First-principles data

BaZrN₂ in #129, (100) surface, 8.3 Å film / MACE-MPA-0 (machine-learned potential) / γ_surf 0.89 J m⁻²